Simulation summary

Q: What does PBEsol on HSE06 geometries give for S_{O} in monoclinic zirconia in P21/c (charge -1, spin 1/2, on the O site with 3 Zr at a mean 2.09 Å, about C1 symmetry, nucleus: Zr with 7 O at 2.03 to 2.32 Å, 4.0 Å from the atom with the most spin) (remark: not checked against measurements; the sign means little, as η is near 1)?
A: The quadrupolar coupling constant of ⁹¹Zr is -27.5 MHz.